First-principles data

- initially clean Mo(100) after adsorption of 10.1 Br atoms per nm², reaction HBr(g) → Br(surface) + 1/2 H2(g), periodic surface cell, 0.79 nm² in area: RPBE//r²SCAN+rVV10 (remark: r2SCAN+rVV10 missed its lab check; r2SCAN+rVV10's magnetism here may be an artefact) integral reaction energy at this coverage, averaged from zero coverage -1.32 eV
- reaction CH3OH* → CH3* + OH* on Ru(0001) precovered with 1.9 chd per nm², 1.59 nm² cell, chd: 1,3-cyclohexadiene: RPBE//rev-vdW-DF2 (remark: a structure isn't fully relaxed) E_TS − E(separately adsorbed products) 2.07 eV, apparent activation barrier, referenced to the gas-phase reactant 1.59 eV
- baddeleyite-type hafnium oxide, Nb_Hf-Mg_Hf associate, charge 0, spin 1/2, about C1 symmetry, nucleus: O with 3 Hf at 2.05 to 2.19 Å, 2.63 Å from the atom with the most spin: r²SCAN on HSE06 geometries (remark: this charge is never the stable one) atomic spin population (Voronoi partitioning) 0.081 electrons
- Si(110), with one F on each top Si atom, etch step (*Si)(*SiF)2SiF + NH3(g) → (*Si)(*SiF)2Si(NH2) + HF(g) (NH3 replacing F), 1.25 nm² cell: HSE06-D3(BJ)//r²SCAN+rVV10 (remark: its k-points omit Γ, so the gap may be too wide) computed band gap of the thin slab before the reaction step, including surface states 2.43 eV, highest occupied orbital energy of the initial slab on the absolute vacuum scale -7.38 eV, vacuum-aligned LUMO level of the starting slab -4.95 eV, computed gap between the highest occupied and lowest unoccupied levels of the thin slab, surface states included, after the step and loss of any gaseous product 2.44 eV, E_HOMO − E_vac of the slab (after the step, any gaseous product desorbed) -7.08 eV, vacuum-aligned lowest unoccupied level of the product slab, free of gaseous products -4.64 eV
- amorphous In-Ga-Zn oxide (In:Ga:Zn = 2:3:1), O atom (bonded to 1 In, 1 Ga and 1 Zn; 2.02 Å from the defect) at interstitial H (charge -1; as a hydroxyl; nearest metals Ga at 2.3 Å, Zn at 2.5 Å, Zn at 2.8 Å, Ga at 2.9 Å and In at 2.9 Å): DFT-r2SCAN (remark: such values missed their lab check; a learned potential made the glass; it may ionize in a larger cell; metals trap two of the electrons, and in HSE06 such forms are almost never as stable as charge +1) oxygen-17 quadrupolar coupling C_Q 4.22 MHz, EFG asymmetry parameter η 0.56
- alpha-Al2O3 in R-3c, F on O's site next to a vacancy of O, net spin 1 μB at charge 0 and 0 μB at charge -1: DD-r²SCAN (remark: such values missed their lab check) vertical PL energy, conduction band electron captured by the defect at q = 0 0.41 eV, vertical optical transition energy for electron ionization at q = -1 3.22 eV, E_em^vert (h⁺ capture, initial q = -1) 6.93 eV, vertical photoionisation energy for hole release from charge state 0 9.74 eV
- P42/nmc tetragonal Hf0.5Zr0.5O2 containing 6.25% zinc and 6.25% tungsten on the metal sites, zero pressure, one Hf14Zr14Zn2W2O64 SQS: HSE06 on r²SCAN+rVV10 geometries (remark: not checked against measurements) energy of the highest filled state with respect to the polar Pca2_1 phase's, with the anions as the alignment reference -0.14 eV, ΔE_CBM vs polar Pca21 phase (anion alignment) 0.20 eV
- the reaction BH3* → BH2* + H* on Pt(111): optB88-vdW//rev-vdW-DF2 (remark: the same calculation in rev-vdW-DF2 missed its lab check; the saddle is mainly another motion than the bond's breaking; further bonds break past the saddle) activation energy (E_a) relative to the adsorbed reactant state 0.00 eV, apparent activation barrier, referenced to the gas-phase reactant -2.08 eV
- β-Si3N4 (0001) facet functionalized with NH2 at 6.0/nm² and NH at 6.0/nm², C atom (in a molecule with no bond to the surface; bonded to 3 C and Ru; one of 3 alike) of intact adsorbed (2,4-dimethylpentadienyl)(ethylcyclopentadienyl)ruthenium, surface coverage 0.67 nm⁻²: r²SCAN ΔSCF on r²SCAN+rVV10 geometries (remark: not checked against measurements) core-level C 1s binding-energy shift (relative to C bonded to 3 C and Ru in gaseous Ru(EtCp)(dmpd), a mean over 3 such atoms) -0.54 eV, initial-state part of the C 1s shift (relative to C bonded to 3 C and Ru in gaseous Ru(EtCp)(dmpd), a mean over 3 such atoms) 0.12 eV, final-state (screening) part of the C 1s shift (relative to C bonded to 3 C and Ru in gaseous Ru(EtCp)(dmpd), a mean over 3 such atoms) -0.66 eV
- γ-indium monoselenide in R3m, No. 160, Bi_Se defect, 3a site, CN = 3 (In), d_avg = 2.65 Å: r²SCAN+rVV10 Bader charge of the Bi atom in charge state 0 -0.13 e, Bader charge of the Bi atom in charge state -1 -0.17 e
- bare (110) surface of rutile GeO2, recoil ejection of Ge from the surface, PKA: Ge with 5 Ge–O bonds to the surface, depth from topmost atom: 1.48 Å, E_PKA = 15.68 eV, direction: outward normal, cell: 1.07 nm², temperature: 0 K, one trajectory: r²SCAN molecular dynamics height of the Ge atom above its initial position at 8.43 fs 0.53 Å, height of the Ge atom above its initial position at 17.68 fs 1.07 Å, height of the Ge atom above its initial position at 25.95 fs 1.51 Å, height of the Ge atom above its initial position at 36.53 fs 2.05 Å, height of the Ge atom above its initial position at 48.42 fs 2.58 Å, height of the Ge atom above its initial position at 60.22 fs 3.03 Å
- α-cristobalite SiO2 (101) with silanol number α_OH = 4.9 nm⁻² (single silanols), surface O atom (bonded to H and Si, and to In of the adsorbate; donating an H bond to O; 0.1 Å below the adsorbate-free surface's top heavy atom) beside the adsorbed product of the step O-InCl2* + Sb(SiMe3)3 → O-InCl(Sb(SiMe3)2)* + SiMe3Cl (earlier: InCl3 monomer binds at O-H and loses Cl as HCl), surface coverage 0.61 nm⁻²: PBEsol ΔSCF on r²SCAN+rVV10 geometries (remark: its lab check passed, but had no case like this; the product may have lower forms; less sure, as electrons probably drifted into a level that the hole pulls down) O 1s binding energy (referenced to the vacuum level of the adsorbate-free surface, calibrated to one measured line) 539.03 eV, O 1s CLS relative to the substrate component 1.09 eV
- TiRu in Pm-3m, No. 221, solute Pd atoms, rich limits from the elemental reference phases or the onset of spontaneous vacancy formation, neglecting secondary compound phases: DFT-r2SCAN (remark: this method missed its lab check; may not be converged with the cell's size; this route is in doubt) equilibrium activation energy Q for diffusion via Ti vacancies in the Ru-rich limit, measured from its lowest-energy site 4.99 eV, Q (V_Ti mechanism, equilibrium, Ti-rich, from the most stable site) 9.84 eV
- H/Ge(100)-(2×1) at 1 ML coverage (one H on each dimerized Ge), band of the C-H stretch of CH2 bonded to C and N (the higher in wavenumber of 2 such; one mode per cell) at the reacting site after the step Ge-H* + Hf(NEtMe)4 → Ge-NEtMe* + HfH(NEtMe)3, computational cell 1.3 nm² in area: rev-vdW-DF2 (remark: not checked against measurements; the product may have lower forms) infrared intensity per cell for polarization perpendicular to the surface 4.0 km/mol
- amorphous Ga-Zn-O with Ga:Zn = 1:5, random atom, undefected: r²SCAN ΔSCF (remark: not checked against measurements; a learned potential made the glass) site-averaged Ga 2p CLS (14 sites, site BE minus mean Ga BE in the defect-free film) 0.05 eV, E_b(Ga 2p, lowest of 14 sites) − E_b(Ga 2p, defect-free film mean) -0.29 eV, Ga 2p BE shift vs. the defect-free film's Ga mean (highest of 14 sites) 0.21 eV, intersite spread in the chemical shift of the Ga 2p photoelectron binding energy (1σ, 14 sites) 0.15 eV, site-averaged O 1s CLS (56 sites, site BE minus mean O BE in the defect-free film) 0.11 eV, E_b(O 1s, lowest of 56 sites) − E_b(O 1s, defect-free film mean) -0.54 eV
- the reaction Ir(PF3)* → Ir* + PF3* on Si-terminated IrSi(011) (axes b < a < c) precovered with 16.5 Si per nm², 1.57 nm² cell: r²SCAN+rVV10//rev-vdW-DF2 (remark: the same calculation in rev-vdW-DF2 missed its lab check on clean surfaces' barriers; the surface itself rearranges; the layer rearranges into a higher form than its reference, and a lower one may exist; only an estimate, as no saddle converged) activation energy (E_a) relative to the adsorbed reactant state 1.43 eV
- cluster of 2 Nb atoms on Cu(100), minimum-energy configuration found, non-reacted with the surface: r²SCAN+rVV10 (remark: this method missed its lab check) per-atom dissociation energy of the supported cluster into isolated adatoms 1.14 eV, dissociation energy for loss of one atom as an isolated adatom 2.29 eV, E_f/atom, referenced to the bulk metal 1.89 eV, energy released per atom on forming the adsorbed cluster from free gas-phase atoms (positive if exothermic) 4.87 eV
- interstitial H atom in the vicinity of the a-La2O3/a-HfO2 interface, 5.2 Å from interface 1 in a-HfO2, bonded to 1 O for q = +1 and to 3 Hf for q = -1, E_F at the VBM of a-La2O3, relative to H2 molecules: HISS (remark: one site in one model; not checked against measurements) formation energy of the defect with charge q = +1 -2.69 eV, formation energy of the defect with charge q = -1 4.23 eV
- TaB2 in P6/mmm, Si migration by the interstitial mechanism: RPBE on r²SCAN geometries (remark: not checked against measurements) energy of the true interstitial relative to the lowest-energy configuration, in which it occupies a host site 3.07 eV
- intermediate in the aqueous cleavage of the Si-O bond of Si(CH3)2-O in the ring Si(CH3)2O(SiH2O) (a cluster model of a low-k organosilicate) by HF2⁻, 3 further explicit waters, etchant at 1 mol/L, associative path; at this point: adduct: ωB97M-V/SMD//B3LYP-D4 Si–O(leaving group) Wiberg bond index 0.63, net atomic charge of the silicon centre from intrinsic atomic orbitals 1.68 e, intrinsic atomic orbital (IAO) charge of the departing oxygen -1.00 e, Wiberg bond index of the newly formed Si–F bond 0.42
- isolated-molecule (gas-phase) reaction Ti(CH3CH(CH3)O)4 + CH3OH → Ti(CH3CH(CH3)O)3(CH3O) + CH3CH(CH3)OH: ωB97X-D3(BJ) singlet TS entropy relative to isolated reactants (T = 298 K, p = 1 bar) -184.8 J/(mol K), ZPE(TS) − ΣZPE(isolated reactants) for the singlet path -3.7 kJ/mol
- AlIr in Pm-3m, No. 221, randomly distributed substitutional Mg on Al sites, defect-to-lattice-site ratio 25.0:100, corresponding to 50% of the aluminum positions: DFT-PBEsol typical nearest-neighbour Al–Al separation 3.04 Å, typical nearest-neighbor distance from Al to Mg 3.01 Å, typical nearest-neighbor distance from Al to Ir 2.56 Å, typical nearest-neighbour Mg–Mg separation 2.99 Å, typical nearest-neighbor distance from Mg to Ir 2.62 Å, typical nearest-neighbour Ir–Ir separation 2.94 Å
- W2C (ditungsten carbide) in P-31m, No. 162, solute Re atoms, rich limits from the elemental reference phases or the onset of spontaneous vacancy formation, neglecting secondary compound phases: DFT-r2SCAN (remark: not checked against measurements) Q_int (equilibrium, W-rich, from the most stable site) 6.25 eV, Q_int (equilibrium, C-rich, from the most stable site) 6.29 eV
- wurtzite gallium nitride in P6_3mc, No. 186, Mo_Ga defect, charge +1, spin 1, about C3v symmetry, nucleus: Mo with 4 N at 1.97 to 2.02 Å, part of the defect and with the most spin: DFT-HSE06 (remark: transition-metal guests' couplings missed their lab check; the orbital term is left out, and may be large) smallest-magnitude principal value of the ⁹⁵Mo hyperfine tensor 60.4 MHz, intermediate-magnitude principal value of the ⁹⁵Mo hyperfine tensor 73.4 MHz, ⁹⁵Mo hyperfine A-tensor eigenvalue with the largest absolute value 73.4 MHz, core-polarization contribution to the isotropic ⁹⁵Mo hyperfine constant 16.3 MHz